First-principles data

Compound & Case & Theory & Remark & Quadrupole coupling C_Q of ²H [MHz] & Field-gradient asymmetry η \\
\hline
low-density a-InGaZnO$_{4}$ model with ρ = 5.24 g·cm⁻³ & H atom (of a hydroxyl; nearest O at 0.975 and 1.92 Å; its O has Zn at 2.01 Å (which has 4 O), Zn at 2.06 Å (5 O), In at 2.45 Å (6 O)) at interstitial H (charge -1; as a hydroxyl; nearest metals Ga at 2.4 Å, Zn at 2.5 Å, Zn at 2.5 Å, In at 2.6 Å and In at 3.1 Å) & HSE06 on r2SCAN geometries & such values missed their lab check, which had only other elements; a learned potential made the glass; metals trap two of the electrons, and in HSE06 such forms are almost never as stable as charge +1; includes a lasting rearrangement of the glass & 0.260 & 0.03 \\